{"formula": "hexagonal GaTe", "case": "2D form, N = 3 layers", "xc": "LDA", "cleavage energy [J/m2]": 0.15}
{"formula": "Ag", "sg": "Fm-3m", "case": "neutral C interstitial, 27-atom cell, from the pure elements", "xc": "PBE", "remark": "doubtful", "formation energy [eV]": 3.91}
{"formula": "InAlN2", "sg": "Pmc2_1", "case": "(010) surface, slab thickness = 17.4 Å", "xc": "CHGNet 0.3.0 (machine-learned potential)", "surface energy [J/m2]": 0.82}
{"formula": "CoWP", "sg": "Pnma", "xc": "r2SCAN", "lattice constant a [Å]": 5.758, "lattice constant b [Å]": 3.729, "lattice constant c [Å]": 6.686, "density [g/cm³]": 12.67, "mean distance to the nearest neighbour [Å]": 2.232, "shortest distance between two atoms [Å]": 2.168}
{"formula": "Cd2PbO4", "sg": "Fd-3m", "xc": "MACE-MPA-0 (machine-learned potential)", "formation energy [eV/atom]": -1.10}
{"formula": "MgNi2P", "sg": "Pnma", "case": "(100) surface, 12.8 Å film", "xc": "PBEsol", "mean distance to the nearest neighbour [Å]": 2.305, "distance between the film's outermost nuclei [Å]": 12.15, "shortest distance between two atoms [Å]": 2.179}
{"formula": "AlBP2", "sg": "C2/m", "case": "Ge substituting for P (next to 1 B), 25% Ge", "xc": "revPBE+D3(BJ)", "remark": "doubtful", "density of states within about 0.4 eV of the Fermi level [states/eV per atom]": 0.116}
{"formula": "Ga", "case": "(010) film, about 12 Å thick, with Hg for the outermost Ga", "xc": "r2SCAN", "density of states within about 0.2 eV of the Fermi level [states/eV per atom]": 0.530}